Computed values

At the PET-OMAD-S (machine-learned potential) level, Cs$_2$PbBrCl$_2$I (Imm2, orthorhombic) (remark: doubtful: the cell and its end members may not have kept one structure) shows an alloy formation enthalpy from the I4mm parent compounds Cs$_2$PbBr$_3$I and Cs$_2$PbCl$_3$I of 7.144 meV atom⁻¹.

At the LDA level, Cs2PbBr2ClI (I4mm) (remark: doubtful: it includes the strain energy of another functional's geometry) shows an alloy formation enthalpy from the I4mm parent compounds Cs$_2$PbBr$_3$I and Cs$_2$PbCl$_3$I of 16.07 meV atom⁻¹.